DFT results

(0001)-oriented Mg₈Ag₆Sn surface [R3̄], 11.2 Å thin film; r2SCAN meta-GGA; WF 3.35 eV
(100)-oriented CaPdBi surface [Pnma], 7.4 Å thin film; HSE06 hybrid DFT; WF 3.99 eV
Ag₃Al₇, (110)-oriented film, film thickness ~12 Å, {551}-oriented with respect to the parent cubic axes, In in place of the outermost Al; DFT (PBEsol); WF 4.07 eV
(110)-oriented Hf₂CrIn surface [P4/mmm], 6.9 Å thin film; HSE06 hybrid DFT (remark: doubtful); WF 4.40 eV
FeSi, (110)-oriented film, roughly 14 Å in thickness, outermost Fe sites occupied by Os; r2SCAN meta-GGA; WF 4.80 eV
YHfSb, (100)-oriented film, ca. 8 Å thick, in the ordered crystal's own setting; HSE06 hybrid DFT; WF 3.78 eV
(110)-oriented Ir₃Pt surface [P4/mmm], 5.8 Å thin film; r2SCAN meta-GGA; WF 5.50 eV
(101̄1)-oriented Co₇Pt₆ surface [R3̄m], 4.0 Å thin film; r2SCAN meta-GGA; WF 4.98 eV